DFT results

- Ta7TiC8 (Pmmm), -0.8% biaxial strain in the (001) plane: PET-OMat-S (machine-learned potential) cell volume per atom 11.0 Å^3/atom
- S3 Se2 Zn5 (R3m), at 2 gigapascals: DFT-PBEsol (remark: without LO-TO splitting) highest-frequency Γ mode without LO–TO splitting 344 cm-1
- α-Li3N, (0001)-plane biaxial strain: -0.5%: PET-OMAD-S+D3(BJ) (machine-learned potential) lowest zone-center optical phonon frequency (negative if imaginary) -117.6 cm-1
- N4 O6 Ti5 Zr1 (Cm), (001)-plane biaxial strain: +0.5%: MACE-MPA-0+D3(BJ) (machine-learned potential) cell volume per atom 12.1 Å^3/atom
- SnSiC2 (P-4m2), on the lattice of GeSiC2: DFT (LDA) electron band mass 0.30 m₀
- Ga3AlAs4 (P-4m2), +2% biaxial strain in the (001) plane: PET-OMat-S (machine-learned potential) lowest zone-center optical phonon frequency (negative if imaginary) 66.32 cm-1
- YScGa4N6 (Cm), +1.6% biaxial strain in the (100) plane: DFT-PBEsol calculated band gap 2.50 eV
- SnF2Br2 (Cmmm), +2.4% biaxial strain in the (010) plane: GLLB-SC electron band mass 0.48 m₀
- Bi2 Te3 (R-3m), (0001)-plane biaxial strain: -0.75%: PBE+D3(BJ) elastic strain energy 0.891 meV atom⁻¹, ⟨σ∥⟩ (tension positive) -0.509 GPa
- Bi3 O7 P1 (P-1): SevenNet-0+D3(BJ) (machine-learned potential) shear modulus (VRH average) 42.71 GPa, Young's modulus E in the Hill approximation 110.5 GPa, ν_VRH 0.294, speed of sound (longitudinal, polycrystalline) 4.059 km s⁻¹, aggregate shear-wave velocity VS 2.194 km s⁻¹, Debye temperature derived from elastic moduli 309.3 K
- Re1 S3 Se1 W1 (P3m1): revPBE net magnetic moment μ 0.00 μ_B/atom
- Mn1 Pb1 (Pm-3m): PET-OMat-S (machine-learned potential) cell volume per atom 22.2 Å^3/atom
- YGa2AlN4 (Pm): PET-OMat-S (machine-learned potential) cell volume per atom 13.0 Å^3/atom
- Ca1 O2 Sr1 (R-3m): PW91 cell volume per atom 15.8 Å^3/atom
- Hf3 O8 Si1 (Immm), [010] axis strained by +1.6%, remaining dimensions unchanged: HSE06@PBE calculated lowest direct bandgap 4.634 eV
- Al1 Zn1 (R-3m), in the CdAl lattice: DFT-PBE density of states N(E) averaged over approximately EF ± 0.2 eV 0.413 states/eV per atom, mean Fermi velocity ⟨vF⟩ 12.53 10⁵ m/s
- As1 B2 N1 (R3m): DFT-r2SCAN cell volume per atom 9.8 Å^3/atom
- MgZn3O4 (P3m1), +1% biaxial strain in the (0001) plane: DFT-PBE out-of-plane strain ε⊥ for the (0001) orientation -0.980 %
- cubic perovskite SrTiO3, (001)-plane biaxial strain: +3%: r2SCAN+D3(BJ) elastic strain energy 24.59 meV atom⁻¹, ⟨σ∥⟩ (tension positive) 10.46 GPa
- Mg2SSe (P3m1), at 1 GPa: DFT-PBEsol cell volume per atom 24.3 Å^3/atom
- Mo3 Re1 S8 (P-6m2): PBE+D3(BJ) formation energy -0.85 eV atom⁻¹
- Ge2 Hf1 O6 Ti1 (I4mm): HSE03 calculated lowest direct bandgap 3.736 eV
- Ga2TeSe (R3m), at 3 GPa: PBEsol+D3 (remark: without LO-TO splitting) highest-frequency Γ mode without LO–TO splitting 315 cm-1
- Ga2 Mn1 Si1 (Fm-3m), in the Ni2MnSi lattice: PET-OMat-S (machine-learned potential) c11 29.94 GPa, c12 299.6 GPa, c44 65.33 GPa
- Mo1 Ru2 Si6 (Immm): PET-OMat-S (machine-learned potential) cell volume per atom 13.5 Å^3/atom
- In1 Nb1 S4 (P-6m2): PBE+D3(BJ) unit-cell edge length a 3.400 Å, c-axis lattice parameter 12.01 Å, ρ 4.639 g cm⁻³, average nearest-neighbor distance 2.544 Å, shortest Nb–neighbor distance in the first coordination shell 2.489 Å, distance from Nb to its farthest first-shell neighbor 2.489 Å
- O2 Si1 (P6522): DFT-PBEsol formation energy -2.88 eV atom⁻¹; vs measured: O2 Si1 (phase not stated): formation enthalpy = -909 kJ/mol (from combustion enthalpy of the element)
- Hf3 Si4 Zr1 (Pmm2), in the ZrTa3Si4 lattice: DFT-PBEsol (remark: doubtful) density of states N(E) averaged over approximately EF ± 0.2 eV 0.597 states/eV per atom
- glaserite K3NaS2O8, (10-10)-plane biaxial strain: +1.2%: rSCAN calculated lowest direct bandgap 6.268 eV
- Au4 Cu3 Pd1 Sn4 (C2/m), [010] axis strained by +1.6%, remaining dimensions unchanged: DFT (LDA) density of states N(E) averaged over approximately EF ± 0.4 eV 0.322 states/eV per atom, elastic strain energy 2.921 meV atom⁻¹, uniaxial stress σ (positive in tension) 3.193 GPa
- Zn2Bi (P6/mmm): RPBE+SOC (remark: doubtful) density of states N(E) averaged over approximately EF ± 0.2 eV 0.474 states/eV per atom
- Al1 O3 Sb1 (P4mm), at 2 gigapascals: HSE06@PBE calculated band gap 2.15 eV